According to LAK on r2SCAN geometries, an O atom (bonded to 1 Ga and 3 Zn; to 2 Ga and 2 Zn without the defect; 2.93 Å from the defect) at an O vacancy holding one H (charge -1; as H on metal; the missing O was bonded to 1 In and 2 Zn; nearest metals Zn at 1.2 Å, In at 1.9 Å, Zn at 2.1 Å, Ga at 3.1 Å and Zn at 3.7 Å) in amorphous InGaZnO4 of low density (5.53 g/cm³) (remark: such values missed their lab check; a learned potential made the glass; metals trap two of the electrons, and in HSE06 such forms are almost never as stable as charge +1; includes a lasting rearrangement of the glass) has a ¹⁷O quadrupolar coupling constant C_Q of 2.10 MHz.